Computed values

We ran DFT (r2SCAN) on Al₂Pd₄Ti₃ in C2/m and found that its d_NN(Pd–Al) is 2.63 Å and its d_NN(Ti–Pd) is 2.64 Å.
We ran r2SCAN+rVV10 on C₁₁H₈Cl₄N₃ORe in P-1 and found that its d_NN(C–H) is 1.08 Å, its nearest-neighbour spacing d(N–N) is 1.29 Å, its d_NN(C–N) is 1.34 Å, its nearest-neighbour spacing d(C–C) is 1.38 Å, its d_NN(Re–O) is 1.67 Å and its d_NN(C–Cl) is 1.72 Å.
When C₃H₁₀Cl₅Hg₂N in P-1 is calculated with r2SCAN+rVV10, the d_NN(N–H) is 1.03 Å, the d_NN(H–C) is 1.09 Å and the d_NN(Hg–Cl) is 2.34 Å.
When PaCs₅S₅ in C2 is calculated with r2SCAN+rVV10, the d_NN(Pa–S) is 2.57 Å and the d_NN(Cs–S) is 3.34 Å.
When Nb₂Ti₃Si₄ in P2₁/c is calculated with DFT (r2SCAN), the nearest-neighbour spacing d(Si–Si) is 2.36 Å, the d_NN(Ti–Si) is 2.46 Å and the d_NN(Nb–Si) is 2.66 Å.
When Cu₆BiO₈Br in Fm-3m is calculated with DFT (r2SCAN), the d_NN(Cu–O) is 1.93 Å, the d_NN(Bi–O) is 2.27 Å and the d_NN(Cu–Br) is 3.27 Å.
When AlAuPt₆ in P4/mmm is calculated with DFT (r2SCAN), the d_NN(Pt–Al) is 2.72 Å, the nearest-neighbour spacing d(Pt–Pt) is 2.72 Å and the d_NN(Pt–Au) is 2.78 Å.
When SnLa in Cmcm is calculated with DFT (r2SCAN), the nearest-neighbour spacing d(Sn–Sn) is 3.04 Å and the d_NN(La–Sn) is 3.33 Å.